Calculations on the tetragonal Y4AuAl3(110) surface (space group No. 123) (t_film = 10.1 Å) with TM yield an electronic DOS in a window of about ±0.2 eV centered on the Fermi energy of 0.684 states/eV per atom.
With LDA, we obtain for the (100) surface of In3Al2PAs4 (space group Imm2) (8.3 Å film) an electron affinity of 4.1 eV.